Calculated properties

[PBEsol on HSE06 geometries] zinc-blende indium monophosphide in F-43m, H_i–O_P center, charge +1, spin 1/2, about C3v symmetry, nucleus: In with 1 O at 2.39 Å, 3 P at 2.52 to 2.55 Å and 1 H at 2.70 Å, 2.7 Å from the atom with the most spin, mean of 3 alike (remark: this charge is never the stable one; the isotropic part lacks core polarization): isotropic ¹¹⁵In hyperfine coupling a = 61.8 MHz, axial ¹¹⁵In hyperfine coupling b (A∥ = a + 2b) = 12.8 MHz